Calculated properties

Task: estimate the r2SCAN+rVV10 result for ordered NpBr0.5Cl2.5 (No. 6).
Answer: cell volume per atom 25.9 Å^3/atom